First-principles data

[DFT (PBE)] WMo3S5Se3 (Cm), +2.4% biaxial strain in the (100) plane: hole effective mass (harmonic mean over directions) = 0.660 m_0
[r2SCAN meta-GGA] Ga4PNSb2 (I-4) (remark: doubtful): hole effective mass (harmonic mean over directions) = 0.934 m_0
[DFT-LDA] half-Heusler ScNiSb (F-43m) (remark: doubtful: the gap is so narrow that the bands may be inverted): hole effective mass (harmonic mean over directions) = 0.364 m_0
[r2SCAN meta-GGA] elpasolite CLYC, +2% uniaxial strain along [110], other dimensions held (remark: doubtful): hole effective mass (harmonic mean over directions) = 1.665 m_0
[DFT (PBEsol)] In3AlP4 (R3m): hole effective mass (harmonic mean over directions) = 0.186 m_0
[r2SCAN meta-GGA] titanium dioxide (TiO2) (P3_221), +2.4% biaxial strain in the (0001) plane, other dimensions held (remark: doubtful): hole effective mass (harmonic mean over directions) = 1.743 m_0; vs observed: unstrained TiO2 (anatase, I41/amd): hole mass = 0.8 m_e
[r2SCAN meta-GGA] HfMoO5 (I4mm) (remark: doubtful): hole effective mass (harmonic mean over directions) = 1.547 m_0
[DFT-LDA] Ga2AlBAs4 (R3m) (remark: doubtful: the gap is so narrow that the bands may be inverted): hole effective mass (harmonic mean over directions) = 0.123 m_0
[r2SCAN meta-GGA] LaYSc2O6 (Cm), +2.25% uniaxial strain along [100] (remark: doubtful): hole effective mass (harmonic mean over directions) = 1.832 m_0
[WC] zirconium dioxide (ZrO2) (Pca2_1), -1% biaxial strain in the (001) plane: hole effective mass (harmonic mean over directions) = 2.037 m_0
[DFT (PBE)] CuAu-ordered Ga2PAs (P-4m2), +0.8% biaxial strain in the (001) plane: hole effective mass (harmonic mean over directions) = 0.115 m_0, strain energy = 0.926 meV per atom, direction-averaged in-plane stress σip (positive for tension) = 0.935 GPa
[DFT-LDA] Ga6NP5 (C222), +2.4% biaxial strain in the (001) plane: hole effective mass (harmonic mean over directions) = 0.138 m_0
[DFT-LDA] Bi4Ti3O12 (C2/m), -0.8% biaxial strain in the (001) plane: hole effective mass (harmonic mean over directions) = 1.618 m_0
[optB86b-vdW] SnSiO4 (P21) (remark: doubtful): hole effective mass (harmonic mean over directions) = 5.091 m_0
[DFT (PBEsol)] In5AlP6 (Cm): hole effective mass (harmonic mean over directions) = 0.166 m_0
[DFT (PBEsol)] monoclinic hafnia, +1.5% biaxial strain in the (001) plane, other dimensions held (remark: doubtful): hole effective mass (harmonic mean over directions) = 2.381 m_0
[DFT (PBE)] Zn2SeTe (P3m1): hole effective mass (harmonic mean over directions) = 0.197 m_0, G_Hill = 23.44 GPa, VRH-averaged elastic modulus E = 60.49 GPa, single-crystal elastic constant C11 = 81.06 GPa, single-crystal elastic constant C12 = 34.92 GPa
[GFN1-xTB (tight binding)] HfTi3O8 (C2/m), +1% biaxial strain in the (100) plane: hole effective mass (harmonic mean over directions) = 0.799 m_0, strain energy = 1.427 meV per atom, direction-averaged in-plane stress σip (positive for tension) = 2.372 GPa
[DFT-LDA] Cd7SeSTe5 (Cm), on the lattice of Hg7SeSTe5: hole effective mass (harmonic mean over directions) = 0.111 m_0
[DFT (PBEsol)] low quartz (silica), +2.4% biaxial strain in the (0001) plane (remark: doubtful): hole effective mass (harmonic mean over directions) = 3.479 m_0
[PBEsol+D3(BJ)] Al3As2Sb (P3m1), +1% biaxial strain in the (10-10) plane: hole effective mass (harmonic mean over directions) = 0.214 m_0
[DFT (PBEsol)] In6P5As (C222), -1.2% biaxial strain in the (001) plane: hole effective mass (harmonic mean over directions) = 0.087 m_0, strain energy = 2.098 meV per atom, direction-averaged in-plane stress σip (positive for tension) = -1.074 GPa
[GLLB-SC] HgBe3S4 (P3m1): hole effective mass (harmonic mean over directions) = 0.793 m_0
[DFT (PBE)] SrBiCuS3 (Cmcm) (remark: doubtful): hole effective mass (harmonic mean over directions) = 1.512 m_0
[DFT (PBEsol)] MgSn3O4 (Pmm2): hole effective mass (harmonic mean over directions) = 0.605 m_0
[PBE+D3] Mg2CdZnO4 (I4/mmm): hole effective mass (harmonic mean over directions) = 0.709 m_0
[DFT-LDA] GaAlP2 (P3m1), +2.4% biaxial strain in the (11-20) plane, other dimensions held: hole effective mass (harmonic mean over directions) = 0.277 m_0, strain energy = 14.94 meV per atom, direction-averaged in-plane stress σip (positive for tension) = 4.771 GPa
[BLYP] KSbS2 (C2/c): hole effective mass (harmonic mean over directions) = 0.953 m_0
[DFT-LDA] KAlTi2O6 (Amm2) (remark: doubtful): hole effective mass (harmonic mean over directions) = 1.772 m_0
[DFT (PBE)] ScYAl2O6 (P-3m1): hole effective mass (harmonic mean over directions) = 1.198 m_0
[DFT (PBE)] Zr3Si3N8 (R3), +1% uniaxial strain along [0001]: hole effective mass (harmonic mean over directions) = 2.020 m_0, strain energy = 1.101 meV per atom, longitudinal stress in uniaxial tension (+) or compression (−) = 2.978 GPa
[r2SCAN meta-GGA] aluminum tantalate (AlTaO4) (Cmmm): hole effective mass (harmonic mean over directions) = 1.642 m_0